Calculated properties

Ga10NiCe2 (No. 139), (107) slab by PET-MAD → adsorption energy of intact N2 from a machine-learned potential, with geometries optimized by the same potential -0.30 eV
Fe2MoB4 (No. 71), (112) slab by PET-MAD → adsorption energy of intact N2 from a machine-learned potential, with geometries optimized by the same potential -0.77 eV